1. ScZrN in P-6m2: r²SCAN phonon-limited resistivity at 300 K along the best direction in r2SCAN, with any correction for spin-orbit coupling 36.27 μΩ cm
2. MgZr2Ga2(201) surface in P4/mbm: r²SCAN work function 4.23 eV